Computed values

vacuum-separated Hf₀.₅Zr₀.₅O₂ (-111) slab containing 6 cation layers and constructed from the monoclinic structure (space group P21/c), Hf and Zr in alternate planes, 2×1 cell, bare, doped with 2 La for Hf and 1 O vacancy per 88 Å² cell, dopants in the middle layers | r2SCAN on r2SCAN+rVV10 geometries (remark: not checked against measurements) | La dissolution energy from hexagonal-phase La₂O₃, with monoclinic HfO₂ as by-product 1.123 eV per La | abs. change in face-to-face E_vac offset (doped vs. undoped) 0.34 eV
vacuum-separated HfO₂ (111) slab containing 6 cation layers and constructed from the monoclinic structure (space group P21/c), bare, doped with 1 La for Hf and 1 interstitial H per 49 Å² cell, dopants in the middle layers | LDA on r2SCAN+rVV10 geometries (remark: not checked against measurements) | ΔE_sol (host + hexagonal La₂O₃ + H₂O → doped host + monoclinic HfO₂) 0.619 eV per La | abs. change in face-to-face E_vac offset (doped vs. undoped) 0.04 eV